Within r2SCAN with semicore states, an O atom (bonded to 2 In and 2 Ga at 1.88 to 2.49 Å) in amorphous In-Ga-Zn oxide (In:Ga:Zn = 3:2:1) (defect-free, quenched sample 3) (remark: such values missed their lab check; a learned potential made the glass) is found to have a ¹⁷O quadrupolar coupling constant C_Q of 5.10 MHz.